{"compound": "SnHgCu2S4", "space_group": "Pmn2_1, orthorhombic", "method": "HSE06+SOC", "thermopower S (undoped, T = 600 K) [uV/K]": -480, "thermopower S (undoped, T = 900 K) [uV/K]": -316}